## α-Al2O3(0001) (hydroxylated, bridging OH: 15.3 nm⁻²), band of the O-H stretch of OH bonded to two Al (the lower in wavenumber of 2 such; 3 modes per cell) at the reacting site before the step Ru(dmbd)(CO)3 → Ru(dmbd)(CO)2* + CO (dmbd = 2,3-dimethylbutadiene), cell covering 1.4 square nanometres
r²SCAN+rVV10 results
mean length of the bonds involved in the stretch: 0.961 Å
Cartesian force constant of the bonded pair projected onto the bond axis: 49.2 eV/Å²

## (2×1)-reconstructed Ge(100) surface with each dimer atom capped by a single H, band of the antisymmetric C-H stretch of CH3 bonded to C (2 modes per cell) at the reacting site after the step Ge-H* + Hf(NEtMe)4 → Ge-NEtMe* + HfH(NEtMe)3, cell covering 1.3 square nanometres
r²SCAN+rVV10 results
remark: the product may have lower forms
mean length of the bonds involved in the stretch: 1.093 Å
Cartesian force constant of the bonded pair projected onto the bond axis: 29.9 eV/Å²

## bare Mo(110) surface, band of the antisymmetric C-H stretch of CH3 bonded to three Mo (the higher in wavenumber of 2 such; one mode per cell) at the reacting site before the step Me* + H* → CH4 (earlier: CH4 dissociates at a bond to H), cell covering 1.1 square nanometres
rev-vdW-DF2 results
mean length of the bonds involved in the stretch: 1.121 Å

## a-InGaZnO4 (6.9 OH/nm²), band of the In-O stretch of OH bonded to In and Zn (mixed with the Al-O stretch of O bonded to Al, Ga and In; Ga-O stretch of O bonded to Al, Ga and In; 2 modes per cell) at the reacting site after the step O-H* + O-AlMe2* → (O)2AlMe* + CH4 (earlier: AlMe3 monomer binds at O-H and loses Me as CH4), cell covering 1.2 square nanometres
DFT (PBEsol) results
remark: one small patch, and a learned potential made the glass; another conformer than in r2SCAN+rVV10; the product may have lower forms
mean length of the bonds involved in the stretch: 2.080 Å

## a-SiO2 (4.1 OH/nm²), band of the Hf-O stretch of OH bonded to Hf (mixed with the motion of the slab's own bonds; the lower in wavenumber of 2 such; one mode per cell) at the reacting site after the step O-H* + O-Hf(OH)3* → (O)2Hf(OH)2* + H2O (earlier: HfCl4 binds at O-H and loses Cl as HCl, then H2O replaces the grafted group's Cl with OH, releasing HCl (three times)), cell covering 1.5 square nanometres
r²SCAN+rVV10 results
remark: one small patch, and a learned potential made the glass; the product may have lower forms
mean length of the bonds involved in the stretch: 1.978 Å
Cartesian force constant of the bonded pair projected onto the bond axis: 17.4 eV/Å²

## β-Si3N4(0001) with 6.0 NH2 and 6.0 NH per nm², band of the antisymmetric Si-N stretch of NH bonded to two Si (3 modes per cell) at the reacting site before the step N-H* + HfI4 → N-HfI3* + HI, 1.5 nm² cell
rev-vdW-DF2 results
mean length of the bonds involved in the stretch: 1.718 Å

## AlN(10-10) with OH and H coadsorbed one per site on all first-layer Al and N atoms respectively, band of the antisymmetric Al-N stretch of NH bonded to three Al (9 modes per cell), cell covering 0.9 square nanometres
DFT (PBEsol) results
mean length of the bonds involved in the stretch: 1.893 Å

## hydroxylated monoclinic HfO2(-111), with 2.3 terminal OH and 2.3 bridging OH per nm², band of the antisymmetric C-H stretch of CH3 bonded to C (3 modes per cell) at the reacting site after the step O-H* + GaEt3 → O-GaEt2* + C2H6, 1.3 nm² cell
DFT (PBEsol) results
remark: the product may have lower forms
mean length of the bonds involved in the stretch: 1.105 Å